DFT results

Crystal	Symmetry	System	Method	Result
half-Heusler NiMnSb	F-43m	(110) surface, 6.2 Å film	LDA	density of states N(E) averaged over approximately E_F ± 0.2 eV 0.484 states/eV per atom; spin polarization P close to the Fermi level 16.22 %; largest local spin magnetic moment μ_spin 3.859 μB
Ga4N3As	Pm	-	r2SCAN	lattice parameter a 5.537 angstrom; length of lattice vector b 3.370 angstrom; cell length c 5.910 angstrom
monoclinic ZnTiSiO5	Cc, #9	zinc-site aluminum, 1 in 4	PBEsol	substitutional energy -2.09 eV
W2Mo	Cmcm	-	PET-OMat-S (machine-learned potential)	E_form -0.01 eV per atom